Calculated properties

* Al diffusion along the Σ5 (310)[001] symmetric tilt grain boundary in fcc Rh: DFT (r2SCAN) (remark: this method missed its lab check) energy of Al in the substitutional position above its ground-state configuration there 0.00 eV, energy of the Al_Rh–v_Rh pair above the most favourable Al configuration there 1.30 eV, ΔE_int for Al (interstitial or interstitialcy, relative to the most stable Al state there) 0.57 eV
* amorphous Ta2O5 with 4.7 OH per nm², Al atom (in C3H7AlO; bonded to O, and to 3 O of the surface) of the adsorbed product of the step O-H* + O-AlMe(OiPr)* → (O)2Al(OiPr)* + CH4 (earlier: AlMe2(OiPr) monomer binds at O-H and loses Me as CH4), coverage 0.79 per nm²: PBEsol ΔSCF on r2SCAN+rVV10 geometries (remark: not checked against measurements; one small patch, and a learned potential made the glass; the surface is metastable, as it has a lower form; the product may have lower forms) Al 2p3/2 core-electron binding energy shift (ΔCEBE) from Al attached to O and 2 C in gaseous (CH3)2AlOCH(CH3)2 -0.22 eV